{"compound": "V4GaGe", "space_group": "P4/mmm, No. 123", "method": "SCAN", "remark": "doubtful: it includes the strain energy of another functional's geometry", "ΔEf [eV per atom]": -0.33}
{"compound": "SrCa3Zn2", "space_group": "P4mm", "method": "PBEsol", "D(E) averaged from about 0.2 eV below to about 0.2 eV above EF [states/eV per atom]": 0.779, "isotropic shear modulus μ (Hill approximation) [GPa]": 16.02, "modulus of elasticity (Hill average) [GPa]": 39.53, "elastic stiffness coefficient c11 [GPa]": 50.20, "elastic stiffness coefficient c12 [GPa]": 10.08, "elastic stiffness coefficient c13 [GPa]": 16.88}